Simulation summary

- cubic perovskite MgKF₃: r2SCAN0 (remark: the highest of several) longitudinal-optical (LO) phonon frequency at the Brillouin zone center 579 cm⁻¹
- Cs2HfF6 [P-3m1]: r2SCAN+D3 (remark: the highest of several in any direction) longitudinal-optical (LO) phonon frequency at the Brillouin zone center 535 cm⁻¹
- calcite-type FeBO₃ [R-3c]: HSE06 (remark: the highest of several in any direction) longitudinal-optical (LO) phonon frequency at the Brillouin zone center 1394 cm⁻¹
- ilmenite-type TiMnO₃: HSE06+D3 (remark: D3 may have made this false; the highest of several in any direction) longitudinal-optical (LO) phonon frequency at the Brillouin zone center 780 cm⁻¹
- BiMnO3 [C2/c]: BLYP (remark: the highest of several in any direction) longitudinal-optical (LO) phonon frequency at the Brillouin zone center 585 cm⁻¹
- Ag2MoO4 [Fd-3m]: r2SCAN+rVV10 (remark: the highest of several) longitudinal-optical (LO) phonon frequency at the Brillouin zone center 865 cm⁻¹
- Ruddlesden-Popper TiSr₂O₄: r2SCAN+D3 (remark: the highest of several in any direction) longitudinal-optical (LO) phonon frequency at the Brillouin zone center 740 cm⁻¹
- wurtzite BeO: B3LYP (remark: the highest of several in any direction) longitudinal-optical (LO) phonon frequency at the Brillouin zone center 1108 cm⁻¹ [measured: zone-centre LO phonon 1085 cm⁻¹ (wurtzite, single crystal, A1)]
- K3YF6 [P21/c]: RPBE (remark: the highest of several in any direction) longitudinal-optical (LO) phonon frequency at the Brillouin zone center 422 cm⁻¹
- rhombohedral CrBr₃: HSEsol (remark: the highest of several in any direction) longitudinal-optical (LO) phonon frequency at the Brillouin zone center 328 cm⁻¹
- kyawthuite (BiSbO₄): r2SCAN+D4 (remark: the highest of several in any direction) longitudinal-optical (LO) phonon frequency at the Brillouin zone center 756 cm⁻¹
- vacancy-ordered double perovskite SnCs₂I₆: r2SCAN+D3 (remark: the highest of several) longitudinal-optical (LO) phonon frequency at the Brillouin zone center 176 cm⁻¹
- Mn₂ZnO₄ [I4₁/amd]: PBE (remark: the highest of several in any direction) longitudinal-optical (LO) phonon frequency at the Brillouin zone center 663 cm⁻¹
- Pb₂KCl₅ [P2₁/c]: r2SCAN+D4 (remark: it relaxed far from the starting structure; the highest of several in any direction) longitudinal-optical (LO) phonon frequency at the Brillouin zone center 229 cm⁻¹
- 2H-WSe2 [P63/mmc]: r2SCAN+D4 (remark: the highest of several in any direction) longitudinal-optical (LO) phonon frequency at the Brillouin zone center 309 cm⁻¹
- CaWO4 [I41/a]: r2SCAN+D3 (remark: the highest of several in any direction) longitudinal-optical (LO) phonon frequency at the Brillouin zone center 907 cm⁻¹
- Co₃O₄ [Fd-3m]: r2SCAN+D4 (remark: the highest of several; with HSE06's ε∞) longitudinal-optical (LO) phonon frequency at the Brillouin zone center 715 cm⁻¹
- rhombohedral Sb2Te3 [R-3m]: HSE06 (remark: the highest of several in any direction) longitudinal-optical (LO) phonon frequency at the Brillouin zone center 173 cm⁻¹
- wurtzite GaN [P6₃mc]: HSE06+D3 (remark: the highest of several in any direction) longitudinal-optical (LO) phonon frequency at the Brillouin zone center 772 cm⁻¹ [measured: zone-centre LO phonon 735 cm⁻¹ (wurtzite, 298 K, A1, Raman)]
- cubic SrTiO3 [Pm-3m]: BLYP (remark: the highest of several) longitudinal-optical (LO) phonon frequency at the Brillouin zone center 709 cm⁻¹
- orthorhombic Sb₂S₃: r2SCAN+rVV10 (remark: the highest of several in any direction) longitudinal-optical (LO) phonon frequency at the Brillouin zone center 345 cm⁻¹
- brucite MgO₂H₂ [P-3m1]: revPBE (remark: the highest of several in any direction) longitudinal-optical (LO) phonon frequency at the Brillouin zone center 3795 cm⁻¹
- scheelite-type MoCaO₄: PBE+U (remark: the highest of several in any direction) longitudinal-optical (LO) phonon frequency at the Brillouin zone center 884 cm⁻¹
- α-Bi₂Te₃: r2SCAN+D3 (remark: the highest of several in any direction) longitudinal-optical (LO) phonon frequency at the Brillouin zone center 144 cm⁻¹
- rocksalt EuS [Fm-3m]: vdW-DF3-opt2 (remark: the same as its TO mode, since it is a metal in this method) longitudinal-optical (LO) phonon frequency at the Brillouin zone center 216 cm⁻¹ [measured: zone-centre LO phonon 266.5 cm⁻¹ (cubic, IR measurement)]
- 1T-PtS₂ [P-3m1]: revPBE (remark: it relaxed far from the starting structure; the highest of several in any direction) longitudinal-optical (LO) phonon frequency at the Brillouin zone center 314 cm⁻¹
- VNdO₄ [I4₁/amd]: HSEsol (remark: the highest of several in any direction) longitudinal-optical (LO) phonon frequency at the Brillouin zone center 994 cm⁻¹
- gahnite (Al₂ZnO₄): r2SCAN (remark: the highest of several) longitudinal-optical (LO) phonon frequency at the Brillouin zone center 830 cm⁻¹
- K3GdF6 [P21/c]: revPBE (remark: the highest of several in any direction) longitudinal-optical (LO) phonon frequency at the Brillouin zone center 395 cm⁻¹
- chalcostibite CuSbS₂ [Pnma]: r2SCAN+rVV10 (remark: the highest of several in any direction) longitudinal-optical (LO) phonon frequency at the Brillouin zone center 348 cm⁻¹
- W₂YbKO₈ [C2/c]: r2SCAN+rVV10 (remark: the highest of several in any direction; with HSE06's ε∞) longitudinal-optical (LO) phonon frequency at the Brillouin zone center 951 cm⁻¹
- monoclinic W₂LuKO₈: r2SCAN+D4 (remark: the highest of several in any direction) longitudinal-optical (LO) phonon frequency at the Brillouin zone center 948 cm⁻¹